First-principles data

Within DFT (PBEsol), a substitutional calcium impurity at the rubidium site (Ca_Rb) in F₆HfRb₂ in P3̄m1 (1 in 6) is found to have a ⟨d_NN⟩ (dopant site, 12-fold coordination) of 3.020 Å and a relative variation of the volume per atom of -1.908 %.